Relaxed structures from a DFT study of an N vacancy near the interface of Si3N4 on the polar faces of Al0.25Ga0.75N

They can include metastable forms and reference structures, such as a clean host or a free molecule. Learned potentials proposed many of the starting structures, and made any amorphous part.

A periodic cell (Al20Ga55H21N145Si50, charge -1), relaxed in r2SCAN:
291
Lattice="11.4786 0 0 -0.4415 11.4701 0 -0.3003 -0.2072 23.7841" pbc="T T T"
H 7.264 10.356 -0.001
N 10.209 1.251 0.483
N 0.055 6.664 0.523
N 9.186 4.467 0.66
N 7.01 2.018 0.779
N 3.856 2.754 0.828
N 0.767 3.56 0.83
N 6.104 5.067 0.763
N 2.14 8.929 0.821
N 10.576 9.717 0.8
N 4.336 11.113 0.771
N 1.653 0.45 0.937
N 3.114 5.835 0.937
N 8.315 7.409 0.888
N 5.254 8.073 0.894
N 7.483 10.457 0.982
Ga 8.76 2.543 1.224
Al 0.422 1.716 1.341
Ga 10.153 7.89 1.301
Al 9.261 11.002 1.29
Ga 6.559 0.313 1.415
Ga 3.381 0.926 1.412
Ga 5.705 3.224 1.383
Ga 2.592 4.125 1.442
Ga 10.964 4.909 1.38
Ga 7.847 5.613 1.433
Al 4.774 6.3 1.438
Ga 1.8 7.078 1.353
Al 0.851 10.218 1.389
Ga 7 8.667 1.515
Ga 3.914 9.364 1.474
N 8.798 2.536 3.238
N 9.233 10.954 3.213
N 0.366 1.773 3.257
N 5.67 3.339 3.344
N 10.97 4.863 3.296
N 10.107 7.859 3.268
N 0.867 10.091 3.302
N 6.537 0.224 3.361
N 3.5 0.97 3.365
N 2.583 4.072 3.391
N 7.831 5.567 3.356
N 4.83 6.346 3.36
N 1.74 7.128 3.354
N 6.954 8.63 3.427
N 3.902 9.337 3.402
Ga 1.692 0.459 3.897
Ga 10.104 1.257 3.922
Ga 7.005 2.031 3.916
Ga 0.81 3.534 3.949
Ga 9.208 4.304 3.935
Al 3.046 5.844 3.908
Ga 10.552 9.663 3.908
Ga 3.91 2.767 3.97
Al 6.093 5.072 3.958
Ga -0.029 6.625 3.973
Ga 8.338 7.361 3.96
Al 5.222 8.095 3.995
Al 2.141 8.87 3.977
Ga 7.463 10.449 3.953
Ga 4.351 11.159 4.017
N 6.104 5.042 5.842
N 2.995 5.845 5.834
N 1.693 0.457 5.871
N 10.096 1.222 5.874
N 6.986 1.956 5.886
N 3.894 2.748 5.912
N 0.774 3.542 5.903
N 9.251 4.297 5.885
N -0.033 6.557 5.926
N 8.333 7.36 5.897
N 5.19 8.131 5.876
N 2.161 8.851 5.878
N 10.534 9.649 5.861
N 7.421 10.454 5.905
N 4.368 11.128 5.969
Al 6.545 0.209 6.518
Ga 3.45 0.96 6.549
Ga 0.383 1.731 6.541
Ga 8.761 2.492 6.496
Ga 5.667 3.255 6.519
Ga 2.568 4.048 6.506
Al 10.981 4.797 6.506
Ga 7.871 5.553 6.481
Ga 4.771 6.318 6.5
Al 1.718 7.095 6.479
Ga 10.111 7.872 6.519
Ga 6.974 8.642 6.493
Al 3.888 9.364 6.51
Ga 0.827 10.141 6.534
Ga 9.21 10.911 6.53
N 6.529 0.197 8.421
N 8.752 2.472 8.434
N 10.984 4.767 8.399
N 7.817 5.529 8.414
N 1.718 7.083 8.368
N 6.933 8.608 8.436
N 3.906 9.314 8.397
N 3.41 0.981 8.509
N 0.408 1.675 8.508
N 5.622 3.263 8.474
N 2.605 3.986 8.464
N 4.818 6.298 8.456
N 10.096 7.892 8.459
N 0.831 10.17 8.503
N 9.204 10.89 8.48
Ga 9.189 4.279 9.01
Al 6.094 5.011 9.035
Ga -0.049 6.579 9.01
Ga 8.303 7.335 8.999
Al 5.204 8.073 9.014
Ga 10.081 1.207 9.105
Ga 6.974 1.978 9.082
Al 3.889 2.734 9.093
Ga 0.837 3.486 9.115
Ga 3.011 5.794 9.074
Ga 2.137 8.846 9.114
Ga 7.42 10.39 9.08
Ga 4.3 11.116 9.056
Al 1.705 0.425 9.159
Ga 10.548 9.671 9.192
N 9.177 4.252 10.926
N 6.105 4.967 10.925
N -0.033 6.596 10.927
N 8.321 7.333 10.903
N 5.177 8.06 10.895
N 10.06 1.243 11.047
N 7.027 1.949 11.049
N 3.889 2.728 10.989
N 2.949 5.806 11.014
N 7.415 10.378 11.04
N 4.248 11.021 10.991
N 1.665 0.403 11.072
N 0.81 3.442 11.105
N 2.148 8.789 11.085
N 10.533 9.71 11.208
Ga 10.953 4.806 11.489
Ga 4.764 6.243 11.542
Ga 6.956 8.556 11.535
Ga 6.447 0.139 11.585
Al 8.78 2.521 11.582
Ga 5.653 3.193 11.625
Ga 7.848 5.56 11.556
Ga 10.077 7.853 11.586
Al 3.901 9.244 11.601
Ga 3.444 0.93 11.704
Al 0.345 1.655 11.654
Al 1.656 7.037 11.653
Ga 2.586 4.02 11.773
Ga 9.115 10.98 11.783
Ga 0.9 10.085 11.926
H 0.27 1.413 13.228
H 3.605 1.049 13.273
N 6.084 0.003 13.414
N 8.973 2.843 13.386
N 10.787 5.089 13.397
N 4.959 6.088 13.438
N 6.933 8.202 13.4
N 8.049 5.656 13.464
N 1.379 7.095 13.507
N 9.955 7.705 13.468
N 3.989 8.694 13.542
N 2.925 4.229 13.644
N 5.56 3.112 13.719
N 9.034 -0.081 13.825
H -0.039 4.412 13.839
H 6.53 3.378 13.935
Si 9.148 4.469 13.919
N 1.38 9.772 13.912
Si -0.224 6.718 14.041
Si 8.335 7.309 13.953
Si 5.432 7.601 14.028
H 4.198 9.617 13.959
Si 4.522 4.628 14.193
Si 2.3 8.32 14.323
H 0.46 2.497 14.391
H 9.285 10.883 14.434
Si 5.622 1.323 14.475
Si 6.948 11.157 14.477
Si 8.882 1.653 14.617
N 0.537 3.312 15.01
N 7.272 1.348 15.147
Si 2.148 3.841 15.114
Si 0.694 10.472 15.289
N 1.435 0.64 15.582
N 9.203 4.221 15.585
N 8.373 7.72 15.639
N 3.331 2.671 15.69
N 5.646 7.652 15.736
N 4.654 0.447 15.77
N 10.106 1.729 15.842
N -0.408 6.575 15.751
N 6.563 10.142 15.763
N 4.684 4.797 15.916
N 10.468 10.543 15.854
N 2.783 8.01 15.984
Si 10.614 3.353 16.06
Si 2.978 1.115 16.186
H 9.018 5.009 16.19
N 1.948 5.203 16.237
Si 7.023 8.555 16.264
Si -0.17 0.659 16.491
Si 9.834 7.529 16.53
Si 4.327 7.936 16.717
Si 4.508 3.308 16.807
N 1.074 9.722 16.826
Si 5.259 10.851 16.775
H 6.445 2.085 16.91
Si 3.44 5.377 17.038
Si 0.486 5.695 16.969
Si 10.884 9.461 17.224
N 4.188 9.579 17.372
N 11.051 4.183 17.477
Si 2.453 9.12 17.499
N 5.7 2.375 17.55
H 6.813 6.138 17.701
N 2.662 1.298 17.859
N 9.423 6.524 17.873
N 4.042 6.706 17.925
N 6.854 0.124 18.004
N 3.504 3.992 18.039
N 7.134 8.806 17.974
N 0.027 0.711 18.141
H 1.818 0.763 18.128
N 0.622 6.86 18.331
Si 7.967 6.103 18.615
Si 7.44 10.412 18.704
Si 2.684 2.727 18.799
Si 10.047 3.958 18.918
Si 5.953 1.317 18.979
Si 10.593 6.64 19.138
N 9.56 2.325 19.164
N 8.365 4.553 19.197
Si 10.379 0.836 19.344
N 2.101 8.891 19.264
N 9.028 10.777 19.333
H 8.614 2.323 19.525
Si 6.542 8.19 19.544
Si 10.359 9.544 19.503
Si 4.275 6.34 19.647
N 5.03 -0.004 19.827
N 1.321 3.07 19.837
Si 1.593 7.309 19.794
N 10.966 5.104 19.874
N 3.836 2.36 20
N 5.429 4.98 20.014
N 9.971 7.948 20.044
N 2.56 5.901 20.091
N 7.566 6.958 20.086
N 4.928 7.981 20.085
N 6.442 2.568 20.186
N 6.691 9.811 20.15
Si 7.103 4.178 20.269
N 2.195 0.367 20.424
Si 1.133 4.7 20.442
Si 1.768 10.122 20.528
Si 4.922 3.431 20.6
Si 3.82 0.803 20.658
Si 4.841 9.8 20.653
N 0.053 9.935 20.77
Si 1.152 1.634 20.921
N 11.017 0.984 21.089
Si 8.793 7.513 21.247
H -0.281 10.766 21.266
N 0.725 7.403 21.413
H 0.234 8.309 21.406
N 3.215 9.917 21.563
Si 7.33 10.172 21.741
N 8.394 0.373 21.999
N 7.361 4.41 22.019
N 0.787 4.872 22.161
N 9.58 6.121 22.17
N 8.301 8.849 22.154
H 7.578 0.903 22.323
N 4.136 0.998 22.341
N 4.542 3.701 22.263
N 5.606 10.206 22.257
Si 9.837 1.327 22.39
N 1.706 2.352 22.405
N 10.122 3.113 22.386
H 5.472 6.203 22.406
Si -0.142 6.288 22.47
Si 8.977 4.492 22.66
Si 5.782 4.811 22.791
Si 4.117 10.879 22.805
Si 3.454 2.462 22.886
Si 0.396 3.401 22.885
H 1.916 8.702 23.583
H 10.215 9.484 23.558
H 7.966 7.342 23.657
H 4.979 7.917 23.657

A periodic cell (Al20Ga55H21N145Si50, net moment 1 μB), relaxed in r2SCAN:
291
Lattice="11.4786 0 0 -0.4415 11.4701 0 -0.3003 -0.2072 23.7841" pbc="T T T"
N 10.216 1.237 0.458
N 0.065 6.641 0.537
N 9.188 4.448 0.667
N 7.016 1.996 0.764
N 3.859 2.735 0.823
N 0.772 3.541 0.837
N 6.113 5.045 0.752
N 2.146 8.913 0.831
N 10.584 9.696 0.804
N 4.349 11.099 0.777
N 1.658 0.429 0.923
N 3.119 5.817 0.928
N 8.325 7.39 0.877
N 5.256 8.054 0.889
N 7.502 10.43 0.945
Ga 8.762 2.524 1.238
Al 0.429 1.695 1.343
Ga 10.17 7.872 1.321
Al 9.273 10.99 1.287
Ga 6.574 0.295 1.424
Ga 3.382 0.911 1.421
Ga 5.71 3.203 1.386
Ga 10.97 4.886 1.397
Al 4.778 6.279 1.439
Ga 1.815 7.062 1.371
Al 0.862 10.202 1.404
Ga 2.602 4.111 1.452
Ga 7.847 5.585 1.452
Ga 6.999 8.651 1.508
Ga 3.919 9.349 1.483
N 8.803 2.526 3.24
N 9.238 10.946 3.205
N 0.371 1.76 3.256
N 5.676 3.327 3.342
N 10.975 4.852 3.305
N 10.11 7.849 3.273
N 0.873 10.084 3.311
N 6.547 0.212 3.36
N 3.504 0.961 3.367
N 2.588 4.063 3.396
N 7.834 5.557 3.363
N 4.835 6.335 3.359
N 1.746 7.118 3.361
N 6.962 8.62 3.414
N 3.909 9.328 3.406
Ga 1.697 0.452 3.914
Ga 10.109 1.247 3.93
Ga 7.01 2.021 3.929
Ga 9.213 4.293 3.949
Al 3.051 5.835 3.922
Ga 10.557 9.658 3.917
Ga 3.915 2.758 3.98
Ga 0.816 3.522 3.959
Al 6.094 5.061 3.968
Ga -0.023 6.615 3.986
Ga 8.341 7.352 3.97
Al 5.228 8.085 3.999
Al 2.148 8.862 3.988
Ga 7.471 10.438 3.959
Ga 4.357 11.15 4.024
N 6.108 5.04 5.848
N 3 5.844 5.842
N 1.696 0.458 5.881
N 10.1 1.223 5.879
N 6.991 1.955 5.893
N 3.898 2.747 5.918
N 0.777 3.541 5.91
N 9.254 4.297 5.893
N -0.03 6.558 5.932
N 8.336 7.36 5.901
N 5.196 8.13 5.877
N 2.166 8.851 5.886
N 10.537 9.65 5.866
N 7.426 10.452 5.907
N 4.373 11.128 5.972
Al 6.55 0.209 6.527
Ga 8.765 2.493 6.509
Ga 5.671 3.255 6.531
Ga 2.572 4.047 6.518
Al 10.984 4.798 6.518
Ga 7.874 5.554 6.493
Ga 4.776 6.319 6.511
Al 1.722 7.096 6.49
Ga 10.114 7.874 6.529
Ga 6.977 8.642 6.503
Al 3.894 9.364 6.517
Ga 0.832 10.142 6.546
Ga 9.213 10.913 6.54
Ga 3.455 0.96 6.559
Ga 0.386 1.733 6.555
N 6.532 0.204 8.427
N 8.753 2.486 8.446
N 10.986 4.778 8.409
N 7.82 5.54 8.424
N 1.72 7.091 8.377
N 6.935 8.617 8.442
N 3.911 9.321 8.405
N 3.413 0.989 8.518
N 0.41 1.685 8.522
N 5.625 3.272 8.484
N 2.606 3.994 8.474
N 4.822 6.307 8.465
N 10.098 7.902 8.466
N 0.835 10.181 8.514
N 9.205 10.903 8.488
Ga 9.192 4.294 9.025
Al 6.098 5.021 9.047
Ga -0.047 6.591 9.021
Ga 8.305 7.347 9.01
Al 5.208 8.082 9.026
Ga 10.081 1.22 9.117
Ga 6.976 1.986 9.092
Al 3.891 2.743 9.099
Ga 0.836 3.501 9.128
Ga 3.013 5.804 9.083
Ga 2.141 8.853 9.121
Ga 7.422 10.398 9.088
Ga 4.302 11.123 9.064
Al 1.709 0.437 9.173
Ga 10.551 9.684 9.198
N 9.178 4.281 10.944
N 6.109 4.984 10.937
N -0.034 6.62 10.938
N 8.319 7.358 10.914
N 5.182 8.074 10.909
N 3.889 2.743 10.995
N 2.951 5.822 11.024
N 7.415 10.394 11.048
N 4.248 11.034 11
N 1.67 0.426 11.093
N 10.057 1.27 11.06
N 7.027 1.963 11.06
N 0.806 3.469 11.12
N 2.153 8.801 11.09
N 10.536 9.735 11.212
Ga 10.953 4.839 11.512
Ga 6.448 0.151 11.592
Al 8.775 2.55 11.592
Ga 5.654 3.209 11.629
Ga 7.846 5.59 11.574
Ga 4.766 6.258 11.553
Ga 10.076 7.878 11.592
Ga 6.957 8.576 11.555
Al 3.903 9.256 11.611
Ga 3.454 0.948 11.709
Al 0.343 1.681 11.662
Al 1.656 7.053 11.665
Ga 2.588 4.037 11.774
Ga 9.113 11.003 11.784
Ga 0.907 10.098 11.923
H 0.246 1.462 13.238
H 3.675 1.093 13.287
N 6.067 -0.004 13.42
N 8.936 2.899 13.401
N 10.776 5.15 13.428
N 6.932 8.244 13.43
N 8.046 5.716 13.484
N 4.967 6.101 13.452
N 1.38 7.111 13.522
N 9.955 7.765 13.476
N 2.936 4.238 13.644
N 3.997 8.696 13.558
N 5.553 3.122 13.72
N 9.004 -0.038 13.828
H 6.525 3.37 13.944
H -0.041 4.478 13.855
Si 9.134 4.525 13.934
N 1.424 9.782 13.897
Si 8.348 7.367 13.982
Si 5.435 7.614 14.043
H 4.203 9.624 13.965
Si -0.23 6.791 14.07
Si 4.532 4.636 14.197
H 0.438 2.556 14.343
Si 2.312 8.331 14.327
H 9.282 10.926 14.423
Si 5.575 1.323 14.454
Si 6.928 11.17 14.487
Si 8.832 1.689 14.602
N 0.534 3.342 15
Si 2.147 3.863 15.104
N 7.231 1.366 15.153
Si 0.699 10.46 15.252
N 1.423 0.66 15.505
N 9.205 4.299 15.605
N 3.312 2.679 15.699
N 8.396 7.795 15.673
N 10.48 10.557 15.685
N 4.617 0.439 15.773
N 10.071 1.798 15.829
N -0.39 6.735 15.799
N 5.63 7.662 15.759
N 6.538 10.159 15.783
N 4.687 4.791 15.928
Si 10.615 3.419 16.041
N 2.76 8.054 16.009
Si 2.943 1.119 16.16
H 9.087 5.126 16.175
N 1.954 5.236 16.213
Si -0.205 0.672 16.293
Si 7.007 8.571 16.272
Si 9.856 7.713 16.613
Si 4.305 7.952 16.741
Si 4.494 3.301 16.81
Si 5.222 10.848 16.777
H 6.394 2.045 16.893
N 1.057 9.815 16.854
Si 3.437 5.378 17.034
Si 0.509 5.768 16.951
N 4.171 9.583 17.422
Si 10.851 9.868 17.392
N 11.078 4.246 17.455
Si 2.406 9.15 17.515
N 5.672 2.349 17.556
H 6.831 6.156 17.733
N 2.565 1.319 17.828
N 9.443 6.604 17.909
N 4.027 6.702 17.936
N 6.857 0.123 18.016
N -0.199 0.264 17.97
N 3.478 3.988 18.039
N 7.112 8.793 17.992
H 1.9 0.639 18.18
N 0.682 6.857 18.349
H 8.78 2.231 18.529
Si 8.001 6.098 18.623
Si 7.399 10.387 18.72
Si 2.649 2.728 18.791
Si 10.102 3.969 18.905
Si 5.937 1.293 18.984
N 9.662 2.293 19.034
Si 10.654 6.66 19.121
N 8.389 4.527 19.172
Si 10.357 0.748 19.317
N 2.037 8.913 19.325
Si 6.519 8.165 19.548
N 8.938 10.767 19.509
Si 4.275 6.298 19.646
N 4.994 -0.029 19.821
N 1.276 3.048 19.823
Si 1.615 7.296 19.828
N 10.979 5.112 19.883
N 3.788 2.341 20.002
N 5.442 4.948 19.999
N 2.572 5.869 20.11
N 7.576 6.957 20.118
N 4.915 7.942 20.106
N 10.077 7.887 20.125
N 6.629 9.793 20.149
N 6.412 2.53 20.18
Si 7.127 4.103 20.247
N 2.141 0.322 20.409
Si 9.931 9.546 20.428
Si 1.138 4.69 20.451
Si 3.779 0.774 20.647
Si 4.906 3.407 20.582
Si 1.717 10.083 20.621
Si 4.807 9.771 20.651
Si 1.131 1.622 20.92
N 10.983 0.999 21.033
Si 8.85 7.404 21.213
N 0.02 9.916 21.183
N 0.796 7.357 21.473
H 0.35 8.278 21.55
N 3.213 9.897 21.601
Si 7.316 10.313 21.661
N 8.664 9.123 21.762
H -0.106 10.737 21.768
N 8.341 0.464 22.003
N 7.375 4.365 22.002
N 0.792 4.842 22.168
N 9.576 6.103 22.206
N 4.114 0.971 22.327
N 4.54 3.678 22.251
N 5.63 10.193 22.256
H 7.555 0.975 22.422
Si 9.824 1.356 22.371
N 1.695 2.323 22.399
N 10.132 3.113 22.382
H 5.504 6.174 22.389
Si -0.107 6.263 22.507
Si 8.972 4.455 22.676
Si 5.791 4.777 22.78
Si 4.124 10.871 22.82
Si 3.454 2.443 22.884
Si 0.403 3.38 22.899
H 7.989 7.172 23.645
H 1.922 8.682 23.593
H 10.281 9.473 23.563
H 4.959 7.89 23.651
H 6.941 10.155 23.751

A periodic cell (Al20Ga55H21N145Si50, charge +1), relaxed in r2SCAN:
291
Lattice="11.4786 0 0 -0.4415 11.4701 0 -0.3003 -0.2072 23.7841" pbc="T T T"
N 10.225 1.237 0.477
N 0.067 6.629 0.543
N 9.197 4.465 0.672
N 6.109 5.04 0.75
N 7.024 1.999 0.774
N 3.873 2.728 0.841
N 2.148 8.908 0.847
N 10.589 9.693 0.833
N 4.356 11.097 0.8
N 1.661 0.42 0.941
N 0.779 3.528 0.875
N 8.325 7.393 0.876
N 5.26 8.054 0.903
N 3.125 5.814 0.963
N 7.505 10.434 0.97
Ga 8.767 2.536 1.246
Ga 10.176 7.86 1.324
Al 9.278 10.988 1.306
Ga 6.58 0.3 1.442
Ga 3.384 0.906 1.441
Al 0.437 1.69 1.366
Ga 5.719 3.204 1.399
Ga 10.98 4.888 1.409
Ga 1.811 7.055 1.377
Al 0.866 10.194 1.427
Ga 2.607 4.106 1.468
Ga 7.845 5.59 1.45
Al 4.784 6.279 1.452
Ga 7.004 8.65 1.52
Ga 3.92 9.342 1.498
N 8.804 2.531 3.249
N 9.237 10.949 3.222
N 0.372 1.756 3.277
N 10.975 4.852 3.32
N 10.108 7.848 3.282
N 0.873 10.085 3.33
N 6.546 0.217 3.376
N 3.502 0.961 3.384
N 5.677 3.329 3.355
N 2.59 4.061 3.412
N 7.832 5.559 3.366
N 4.839 6.338 3.372
N 1.743 7.12 3.373
N 6.962 8.623 3.427
N 3.908 9.33 3.42
Ga 1.696 0.451 3.928
Ga 10.108 1.251 3.939
Ga 7.012 2.026 3.935
Al 3.05 5.837 3.92
Ga 10.555 9.657 3.923
Ga 3.915 2.76 3.988
Ga 0.815 3.522 3.968
Ga 9.213 4.298 3.953
Al 6.095 5.064 3.975
Ga -0.024 6.617 3.991
Ga 8.34 7.353 3.973
Al 5.227 8.087 4.006
Al 2.146 8.862 3.997
Ga 7.47 10.441 3.966
Ga 4.355 11.152 4.032
N 2.993 5.849 5.846
N 1.691 0.463 5.897
N 10.095 1.23 5.891
N 6.987 1.96 5.901
N 3.893 2.751 5.929
N 0.772 3.544 5.923
N 9.248 4.301 5.902
N 6.102 5.043 5.859
N -0.035 6.562 5.942
N 8.33 7.364 5.909
N 5.188 8.137 5.885
N 2.159 8.857 5.897
N 10.532 9.656 5.876
N 7.421 10.459 5.917
N 4.366 11.135 5.983
Al 6.543 0.216 6.528
Ga 8.758 2.497 6.509
Ga 5.665 3.256 6.53
Ga 2.567 4.054 6.516
Al 10.979 4.803 6.517
Ga 7.868 5.558 6.491
Ga 4.766 6.325 6.504
Al 1.717 7.101 6.488
Ga 10.109 7.879 6.523
Ga 6.969 8.649 6.497
Al 3.886 9.371 6.517
Ga 0.827 10.148 6.548
Ga 9.209 10.92 6.54
Ga 3.448 0.966 6.565
Ga 0.381 1.738 6.56
N 6.519 0.216 8.434
N 10.976 4.786 8.416
N 7.809 5.545 8.43
N 1.71 7.101 8.381
N 6.92 8.628 8.441
N 3.896 9.334 8.408
N 3.401 0.998 8.531
N 0.4 1.693 8.537
N 8.741 2.488 8.452
N 5.613 3.272 8.488
N 2.598 4.005 8.478
N 4.805 6.316 8.46
N 10.089 7.912 8.466
N 0.826 10.194 8.524
N 9.198 10.916 8.495
Ga 9.182 4.292 9.008
Al 6.074 5.026 9.023
Ga -0.056 6.603 9.008
Ga 8.292 7.361 8.984
Al 5.189 8.09 9.011
Ga 10.071 1.233 9.12
Ga 6.965 1.994 9.094
Al 3.878 2.752 9.099
Ga 0.832 3.509 9.119
Ga 3.001 5.813 9.08
Ga 2.129 8.865 9.116
Ga 7.411 10.41 9.071
Ga 4.291 11.134 9.06
Al 1.699 0.449 9.181
Ga 10.543 9.693 9.183
N 9.165 4.274 10.94
N 6.072 4.989 10.912
N -0.048 6.634 10.935
N 8.298 7.376 10.894
N 5.151 8.085 10.896
N 3.867 2.757 11.005
N 2.93 5.836 11.029
N 7.406 10.408 11.035
N 4.235 11.047 11.005
N 1.661 0.446 11.123
N 10.044 1.288 11.08
N 7.014 1.973 11.077
N 0.796 3.485 11.118
N 2.132 8.818 11.093
N 10.526 9.745 11.21
Ga 10.944 4.848 11.466
Ga 7.813 5.591 11.474
Ga 4.747 6.269 11.542
Ga 6.921 8.596 11.509
Ga 6.439 0.153 11.59
Al 8.753 2.557 11.603
Ga 5.634 3.222 11.623
Ga 10.057 7.89 11.562
Al 3.882 9.269 11.604
Ga 3.457 0.964 11.704
Al 0.332 1.708 11.669
Al 1.643 7.072 11.659
Ga 9.105 11.007 11.747
Ga 2.57 4.056 11.78
Ga 0.891 10.113 11.915
H 3.786 1.123 13.305
H 0.213 1.551 13.255
N 6.064 -0.046 13.418
N 10.751 5.164 13.399
N 7.993 5.706 13.376
N 4.947 6.112 13.445
N 6.877 8.276 13.388
N 8.905 2.933 13.458
N 1.352 7.146 13.526
N 9.902 7.757 13.455
N 3.96 8.712 13.56
N 5.522 3.126 13.706
N 2.899 4.266 13.664
N 8.999 -0.02 13.844
H -0.061 4.502 13.83
Si 9.119 4.577 13.828
H 6.496 3.36 13.928
Si 8.261 7.36 13.855
N 1.397 9.81 13.913
Si -0.25 6.816 14.035
Si 5.39 7.633 14.035
H 4.181 9.64 13.96
Si 4.51 4.648 14.192
Si 2.291 8.358 14.346
Si 5.508 1.288 14.415
H 0.381 2.633 14.356
H 9.265 10.922 14.406
Si 6.912 11.152 14.498
Si 8.799 1.672 14.604
N 0.492 3.413 15.024
N 7.197 1.363 15.132
Si 2.133 3.901 15.139
Si 0.694 10.505 15.259
N 1.355 0.72 15.489
N 9.179 4.662 15.631
N 8.26 7.523 15.583
N 3.282 2.681 15.701
N 5.584 7.679 15.749
N 4.596 0.414 15.765
N -0.432 6.611 15.76
N 6.581 10.125 15.796
N 10.465 10.558 15.766
N 10.005 1.898 15.88
N 4.688 4.787 15.921
H 8.306 4.263 15.994
N 2.721 8.071 16.026
Si 2.922 1.117 16.149
Si 10.621 3.505 16.086
Si 9.411 6.47 16.222
Si 11.234 0.733 16.313
N 1.957 5.25 16.284
Si 7.006 8.505 16.285
Si 4.276 7.952 16.75
Si 4.51 3.287 16.788
Si 5.233 10.83 16.803
H 6.407 1.998 16.877
N 1.116 9.918 16.87
Si 0.511 5.785 17.032
Si 3.462 5.364 17.073
N 4.165 9.571 17.445
Si -0.528 10.028 17.414
N 5.698 2.344 17.527
N 11.041 4.321 17.484
Si 2.405 9.151 17.564
N 2.576 1.287 17.814
H 6.868 6.141 17.869
N 4.045 6.703 17.944
N 9.378 6.728 17.874
N 6.832 0.118 18.037
N -0.213 0.262 18.006
N 3.524 3.958 18.044
N 7.136 8.791 17.999
H 1.998 0.574 18.236
N 0.594 6.975 18.305
H 8.867 2.294 18.483
Si 10.563 7.835 18.453
Si 7.41 10.403 18.744
Si 2.748 2.671 18.799
Si 8.061 6.124 18.752
Si 5.862 1.321 19.015
N 9.725 2.345 19.027
Si 10.194 4.054 19.044
N 8.451 4.553 19.228
Si 10.355 0.808 19.378
N 1.941 8.91 19.358
Si 6.555 8.172 19.57
N 8.976 10.805 19.55
Si 4.258 6.312 19.666
Si 1.465 7.248 19.843
N 5.016 -0.125 19.851
N 4.03 2.201 19.85
N 1.488 2.981 19.907
N -0.346 4.981 20.013
N 5.451 4.95 20.01
N 10.068 8.156 20.032
N 2.544 5.889 20.071
N 4.946 7.943 20.118
N 6.492 2.531 20.191
N 7.642 7.005 20.179
N 6.685 9.784 20.185
Si 7.177 4.097 20.274
N 2.171 0.295 20.425
Si 1.194 4.632 20.5
Si 4.965 3.387 20.578
Si 3.821 0.706 20.663
Si 4.828 9.733 20.686
Si 9.887 9.716 20.677
Si 1.729 10.057 20.691
Si 1.178 1.597 20.961
N 11 1.02 21.056
Si 8.972 7.436 21.181
N 0.037 9.968 21.337
N 0.763 7.372 21.498
H 0.343 8.295 21.626
N 3.224 9.862 21.649
Si 7.311 10.322 21.718
N 8.686 9.152 21.875
N 8.351 0.475 22.027
N 7.388 4.384 22.021
H 0.025 10.732 22.007
N 4.53 3.651 22.228
N 9.624 6.125 22.177
N 4.131 0.957 22.335
N 0.917 4.835 22.26
N 5.639 10.171 22.288
H 7.562 1.002 22.425
Si 9.834 1.38 22.411
N 10.154 3.126 22.42
H 5.472 6.164 22.388
N 1.706 2.275 22.458
Si -0.07 6.224 22.492
Si 8.994 4.477 22.68
Si 5.782 4.773 22.776
Si 3.462 2.421 22.91
Si 0.437 3.381 22.938
Si 4.131 10.854 22.85
H 7.985 7.184 23.644
H 1.923 8.678 23.609
H 10.286 9.469 23.594
H 4.961 7.888 23.666
H 6.94 10.151 23.779
